{"compound": "Pt4S4TeSe3", "system": "sheet", "method": "PBEsol", "remark": "doubtful: the cell and its end members may not have kept one structure", "energy of mixing from PtSSe and PtSTe as such sheets [meV/atom]": -0.002}